Computed values

| Crystal | Space group | Case | Theory | Remark | Theoretical Eg [eV] |
|---|---|---|---|---|---|
| CdHgTe2 | P3m1 | -2% uniaxial strain along [11-20] | r²SCAN | doubtful: the gap is so narrow that the bands may be crossed or inverted | 0.13 |